{"compound": "ruthenium monosilicide (RuSi)", "space_group": "Pm-3m, #221", "system": "in shear on (123) along [-1-11], other stresses relaxed", "method": "RPBE", "remark": "past the first instability in r2SCAN", "true stress in shear at 17.5% strain [GPa]": 16.5, "true stress in shear at 21% strain [GPa]": 16.5, "true stress in shear at 24.5% strain [GPa]": 16.0}